{"compound": "amorphous SiO2 with a methylated surface, used as a model of SiOCH, having 2.8 Si-CH3 and 1.4 OH per square nanometer", "system": "AlCl3 adsorbed, lateral cell area: 1.45 nm²", "method": "r2SCAN+rVV10", "remark": "one patch of a glass that a learned potential made; the slab may have a lower form", "d_min(Al_molecule–O_surface) [Å]": 1.89, "net Bader charge of the adsorbed molecule [e]": 0.01}